[r2SCAN+rVV10] cadmium silicon phosphide chalcopyrite, Au at the Cd position, 1 in 10: energy of substitution = 1.09 eV
[HSE06] Y-Pd-Ga compound YPd5Ga (P4/mmm), Al at the Ga position, 1 in 4: energy of substitution = -0.44 eV
[PBEsol] HfCo2NiSi5 (P3m1), Ge substituting for Si (site 5 of 5), 1 in 20: energy of substitution = 0.53 eV
[PBEsol] CsKZnSn (P21/m), Si substituting for Sn, 1 in 8: energy of substitution = 0.65 eV